| Formula | Symmetry | Case | Theory | Result |
|---|---|---|---|---|
| HfZrFe2Si2 | P-62m | on the lattice of HfZrRe2Si2 | GGA-PBE | mean distance to the nearest neighbour 2.584 Å; mean distance from the Fe site to its 4 nearest neighbours 2.554 Å |
| ordered Sn0.5GeSi1.5N4 | C2/m | under uniaxial strain of +3.6% in the [100] direction, other dimensions fixed | GGA-PBEsol | mean distance to the nearest neighbour 1.879 Å; shortest distance from Si to its first shell of neighbours 1.810 Å; longest distance from Si to its first shell of neighbours 2.013 Å |
| LiInO2 | I41/amd | +3.6% biaxial strain in the (001) plane, other dimensions held | GGA-PBEsol | mean distance to the nearest neighbour 2.181 Å; shortest distance from Li to its first shell of neighbours 2.253 Å; longest distance from Li to its first shell of neighbours 2.478 Å |
| MgZn3Te4 | P63mc | on the lattice of Zn3CdTe4 | GGA-PBEsol | mean distance to the nearest neighbour 2.652 Å; mean distance from the Mg site to its 4 nearest neighbours 2.771 Å |
| ordered BeZnS0.5Te1.5 | Cm | +3% biaxial strain in (001), no Poisson relaxation | GGA-PBEsol | mean distance to the nearest neighbour 2.375 Å; shortest distance from Be to its first shell of neighbours 2.155 Å; longest distance from Be to its first shell of neighbours 2.156 Å |
| Ta2NbN3 | Cm | +2% biaxial strain in the (001) plane, other dimensions held | GGA-PBEsol | mean distance to the nearest neighbour 2.219 Å; shortest distance from Ta to its first shell of neighbours 2.208 Å; longest distance from Ta to its first shell of neighbours 2.264 Å |
| Y2InGaO6 | R3 | +4.5% shear strain between [1-100] and [0001] | GGA-PBEsol | mean distance to the nearest neighbour 2.071 Å; shortest distance from Y to its first shell of neighbours 2.157 Å; longest distance from Y to its first shell of neighbours 2.397 Å |
| ordered Hf0.5Ti0.5O2 | Pc | fixed HfZrO4 cell | GGA-PBEsol | mean distance to the nearest neighbour 1.939 Å; mean distance from the Ti site to its 7 nearest neighbours 2.151 Å |
| GaBi3Te6 | - | nanosheet | GGA-PBEsol | mean distance to the nearest neighbour 2.931 Å; height between the outermost atoms 7.566 Å; lattice constant a 4.224 Å; lattice constant b 7.422 Å; mean distance from the Ga site to its 6 nearest neighbours 2.956 Å |
| orthorhombic perovskite barium metatitanate | - | under uniaxial strain of +3% in the [010] direction, other dimensions fixed | GGA-PBEsol | mean distance to the nearest neighbour 2.059 Å; shortest distance from Ti to its first shell of neighbours 1.855 Å; longest distance from Ti to its first shell of neighbours 2.240 Å |
| TiAl2BaO6 | P4/mmm | fixed SrAl2TiO6 cell | r²SCAN | mean distance to the nearest neighbour 1.954 Å; mean distance from the Ba site to its 12 nearest neighbours 2.730 Å |
| thiospinel CuTi2S4 | Fd-3m | +2% biaxial strain in the (001) plane, other dimensions held | r²SCAN | mean distance to the nearest neighbour 2.336 Å; shortest distance from Cu to its first shell of neighbours 2.284 Å; longest distance from Cu to its first shell of neighbours 2.284 Å |